alpha-MnMoO4: theory against experiment

Formation energy: calculated: PBEsol -1.819 eV/atom; LAK -2.277 eV/atom; PBE0 -2.041 eV/atom; PBE -1.851 eV/atom; r2SCAN -2.136 eV/atom; rev-vdW-DF2 -1.941 eV/atom; SCAN -2.124 eV/atom; HSE06 -2.03 eV/atom; vdW-DF2 -2.203 eV/atom; r²SCAN0 -2.165 eV/atom; HSEsol -2.051 eV/atom; BEEF-vdW -1.941 eV/atom; B3LYP -2.23 eV/atom; optB86b-vdW -1.949 eV/atom | experiment: -284.8 kcal/mol, or -2.058 eV/atom (formation enthalpy, 298 K, solution calorimetry); -1192 kJ/mol, or -2.059 eV/atom (formation enthalpy, 298 K)